Q: What does TPSS give for Si4GeC3 (P-43m) (remark: doubtful)?
A: The density of states within about 0.4 eV of the Fermi level is 0.115 states/eV per atom.

Task: estimate the DFT (PBEsol) result for RuCuAl4 (P4/mmm).
Answer: density of states within about 0.4 eV of the Fermi level 0.378 states/eV per atom